rev-vdW-DF2 run on substitutional N at the Ru site 2.1 Å below the Al/Ru-terminated RuAl(110) surface, structural relaxation displaces nitrogen from the site (remark: this method missed its lab check on pure metals) finished: formation energy of substitutional N at the Ru site relative to NH3(g) − 3/2 H2(g) and Ru(s) = 1.99 eV, ΔE_seg (this site minus the equivalent site at 4.2 Å depth) = -0.61 eV
r2SCAN+rVV10 run on methylated amorphous SiO2 with 2.8 Si-CH3/nm² and 1.4 OH/nm² (model of SiOCH), reaction O-H* + Si2Cl6 → O-Si(SiCl3)Cl2* + HCl at a full inhibitor layer of (dimethylamino)trimethylsilane (bound by SiMe3(NMe2) + H* → SiC3H9* + C2H7N; 0.7 per nm²), lateral cell area: 1.45 nm² (remark: not checked against measurements; one patch of a glass that a learned potential made; the slab may have a lower form) finished: TS energy relative to separated reactants = 0.89 eV, activation barrier from the adsorbed state = 1.40 eV, change in transition-state energy due to the inhibitor (inhibited − uninhibited, most favorable site on each) = 0.60 eV, final-state energy with products adsorbed, relative to reactants at infinite separation = -0.31 eV, ΔE_rxn (separated reactants → separated products) = 0.04 eV